Calculated properties

formula & symmetry & system & method & remark & result \\
\hline
CaMgY2Au4 & R-3m & Cd substituting for Ca, 1 in 4 & r2SCAN & - & unit cell dimension a 4.953 Å; length of lattice vector c 24.22 Å; average nearest-neighbor distance at the 8-coordinate dopant site 3.081 Å; change in cell volume per atom -1.327 % \\
Sr₃RhC₃P₂N & Pm & - & PET-OMat-S (machine-learned potential) & - & Voigt–Reuss–Hill shear modulus 14.87 GPa; Young's modulus E in the Hill approximation 38.45 GPa; VRH Poisson's ratio 0.293; longitudinal wave velocity of the polycrystalline aggregate 3.744 km s⁻¹; transverse wave speed cT in a polycrystalline solid 2.026 km s⁻¹; θD from the mean sound velocity 240.6 K \\
scheelite gadolinium vanadate & - & (001)-oriented surface, 11.3 Å thick & HSE12s & - & EA 3.91 eV \\
V₇Al & R3̄m & point defect Ga_Al, site fraction 1/4 & vdW-DF3-opt1 & doubtful: it includes the strain energy of another functional's geometry & energy of substitution -0.15 eV \\